{"compound": "Si diffusion along the Σ17 (530)[001] symmetric tilt grain boundary in bcc W", "method": "GGA-PBEsol", "remark": "the same calculation in r2SCAN missed its lab check", "migration energy of the Si–vacancy pair on W sites along [3-50] [eV]": 2.03, "migration activation energy Em of interstitial(cy) Si parallel to [001] [eV]": 2.03, "migration activation energy Em of interstitial(cy) Si parallel to [3-50] [eV]": 3.17}